Computed values

- ScMo2B6 [R-3m]: r²SCAN with the coupling to phonons γ (r2SCAN) 5.50 mJ/(mol K²)
- Be4ReSi [F-43m]: r2SCAN meta-GGA ΔH_f -0.18 eV/atom
- Nb5V8 [R3m]: GGA-PBE magnetic moment per atom 0.00 μB/atom
- CsNbOS2 [P4mm]: GGA-PBE magnetic moment per atom 0.00 μB/atom